Calculated properties

| Compound | Space group | Theory | Remark | Total energy with respect to the Cm structure [meV atom⁻¹] |
|---|---|---|---|---|
| SiSn | P6₃mc | GFN1-xTB (tight binding) | - | 197.8 |
| O₆Pb₂TiZr | R3m | LDA+U | doubtful: it includes the strain energy of another functional's geometry | -22.12 |
| O₃SnZn | R3c | DFT-PBEsol | doubtful: it includes the strain energy of another functional's geometry | -174.6 |
| PbSnS2 | R-3m | rev-vdW-DF2 | - | 0.39 |
| ilmenite CdO₃Sn | - | PBE+D3(BJ) | - | -116.4 |
| CuZr | R3̄m | DFT-PBE | doubtful: it includes the strain energy of another functional's geometry | 311.6 |
| MgZn2O3 | Imm2 | SevenNet-l3i5 (machine-learned potential) | - | 0.23 |
| zinc-blende CSi | - | GFN1-xTB (tight binding) | - | -524.1 |
| Zn2SSe | R3m | vdW-DF-cx | - | 6.12 |
| O₂Si | I4₁/amd | non-SCC DFTB (tight binding) | - | 312.1 |
| O₅Ta₂ | Cmmm | LAK | doubtful: it includes the strain energy of another functional's geometry | -68.63 |
| AuIn | R3̄m | PET-OMAD-S (machine-learned potential) | doubtful: it relaxed to a cell whose proportions differ from the given one's by over 8% | -28.94 |
| MgO₂Zn | P3m1 | DFT-PBE | - | -0.47 |
| GaAlN2 | P3m1 | DFT (r2SCAN) | doubtful: it includes the strain energy of another functional's geometry | 3.21 |
| Al2PAs | P-4m2 | GFN1-xTB (tight binding) | - | -5.59 |
| AgF₂Li | R3̄m | DFT-PBE | doubtful: it includes the strain energy of another functional's geometry | -35.50 |